rhombohedral Fe7 O12 (R-3) by r2SCAN+U -> volume 10.0 Å³/atom
tetragonal B2 C1 Se1 (I-42d) by DFT-r2SCAN -> formation energy 0.05 eV/atom
Ta3NbSiTe4 (Pbam) by r2SCAN+rVV10 -> formation energy -0.61 eV/atom
monoclinic Be1 O6 V2 (C2/c) by DFT-r2SCAN -> formation energy -2.60 eV/atom
monoclinic Li1 O6 Si2 Y1 (C2/c) by DFT-r2SCAN -> formation energy -3.14 eV/atom
tetragonal copper tetraiodomercurate (I-4) by DFT-r2SCAN -> density 5.89 g/cm³, energy above competing phases -6 meV/atom, cohesive energy 2.17 eV/atom [lab value: Cu2HgI4 (α (high-temperature, disordered sphalerite-like), F-43m): density = 6.009 g/cm³]
monoclinic F4 Lu2 O3 Zr1 (C2) by DFT-r2SCAN -> density 8.15 g/cm³, energy above competing phases 18 meV/atom, cohesive energy 6.75 eV/atom
MgGe(BO3)2 (P312) by DFT-r2SCAN -> formation energy -2.38 eV/atom